We ran r2SCAN on ScSeS (space group P-1) and found that its highest polar LO phonon frequency is 358 cm-1.

We ran r2SCAN on Na5Pr4Si4O16F (space group I-4) and found that its frequency of the most intense Raman mode is 830 cm-1, its area fraction of the most intense Raman line in per cent is 17, its scattering efficiency of the most intense Raman band is 27 ×10⁻⁹ per cm per sr, its sum of the scattering efficiencies of all Raman lines is 160 ×10⁻⁹ per cm per sr and its average electronic dielectric constant is 3.01.